According to r2SCAN+D3(BJ)-ATM, Li$_4$ClF$_3$ [Pm$\bar{3}$m, cubic] (remark: doubtful: the cell and its end members may not have kept one structure) has an E$_{mix}$ (ref. LiF and LiCl, both Fm$\bar{3}$m) of 184.7 meV/atom.